Calculated properties

Task: estimate the TASK result for N on O's site near the interface of amorphous SiO2 on amorphous InGaZnO4 (1.3 Å into the amorphous InGaZnO4 from interface 1, at a site bonded to 1 Ga + 2 In) (remark: one site in one model; a metastable level in HSE06; the glass itself may hold the carrier; includes a wider rearrangement of the stack; an unsure charge correction; the same calculation in HSE06 missed its lab check).
Answer: ε(+4/0) − E_VBM, a-InGaZnO4 0.93 eV